First-principles data

[Hf(C2O4)2(OH)(H2O)2]− in water, pentagonal bipyramidal, singlet, ligand bound by 4 carboxyl O; ligand, in any protonation state: oxalate by B3LYP-D4/C-PCM with no outer waters -> minimum Hf–O_carboxyl bond distance 2.169 Å, longest Hf–O coordination bond length to a carboxyl donor atom 2.191 Å, Hf–OH bond length 1.966 Å, shortest Hf–O(water) distance 2.268 Å, longest Hf–OH2 bond length 2.297 Å